First-principles data

[DFT-PBE] CuAl2 [No. 164]: a-axis lattice constant = 2.876 Å, lattice parameter c = 6.223 Å
[DFT-PBE] Ca3Ag [Pm-3m]: direction-averaged Drude plasma frequency = 3.042 eV, ⟨ρλ⟩ (orientational average) = 22.46 10⁻¹⁶ Ω m²
[SCAN] L12 FeNi3 [Pm-3m] (remark: doubtful: it includes the strain energy of another functional's geometry): mixing enthalpy (reference states: Ni and Fe, both in space group Fm-3m) = -209.4 meV/atom
[DFT-r2SCAN] In3AlN4 [No. 215], Cd substituting for Al (Cd_Al), sublattice concentration 1/4: substitution energy E_sub = 5.1 eV
[DFT-PBEsol] TiMg2SiO6 [No. 146], B substituting for Si (B_Si), sublattice concentration 1/4: a-axis lattice constant = 4.943 Å, lattice parameter c = 13.42 Å, doped-site bond distance d_avg, averaged over the 6 nearest neighbours = 2.133 Å, relative change in volume per atom = 1.929 %
[B3LYP] TiMgO3 [No. 2]: theoretical widest band gap in the vicinity of the Fermi level = 5.416 eV, theoretical occupied-unoccupied gap = 5.416 eV; vs experiment: TiMgO3 (geikielite, R-3): band gap = 3.7 eV
[DFT (LDA)] LaNaO2 [No. 166], (11-20) surface plane, 7.3-Å-thick slab (remark: doubtful: it includes the strain energy of another functional's geometry): surface energy σ = 1.1 J m⁻²
[DFT-r2SCAN] cubic Laves phase Cr2Nb (remark: doubtful: the average over energy may be far from the value at the Fermi level itself, and can even change the other way): mean density of states in a window of roughly ±0.4 eV centred on E_F = 0.918 states/eV per atom
[DFT-PBEsol] Ni2Pt2Fe [No. 166], (10-11) surface plane, 9.1-Å-thick slab: mean nearest-neighbour distance = 2.458 Å, film thickness t from the outermost nuclear positions = 7.858 Å, minimum interatomic distance = 2.362 Å
[DFT (LDA)] 1T-HfS2, nanosheet, layer count 2: E_vac − E_CBM = 5.5 eV
[DFT-PBEsol] Al4Ga4P3As5 [No. 6], Si substituting for P (Si_P) (next to 2 Al and 2 Ga), sublattice concentration 1/6: substitution energy E_sub = 1.9 eV
[DFT-PBE] Cd3ZnO4 [No. 221]: bulk modulus = 133 GPa
[DFT-PBEsol] BiLaO2I2, Sn substituting for Bi (Sn_Bi) in a sheet, sublattice concentration 1/4 (remark: doubtful: it includes the strain energy of another functional's geometry): substitution energy E_sub = 0.5 eV
[DFT-PBEsol] WNbS4 [No. 8], nanosheet, layer count 2: workfunction = 6.0 eV
[DFT-r2SCAN] Co4SrBa3O12 [No. 6]: mean density of states in a window of roughly ±0.4 eV centred on E_F = 0.371 states/eV per atom, spin polarisation near the Fermi level = -93.62 %, maximum atom-resolved spin moment = 0.816 μ_B
[DFT-PBE] WN [No. 194]: mean density of states in a window of roughly ±0.4 eV centred on E_F = 0.355 states/eV per atom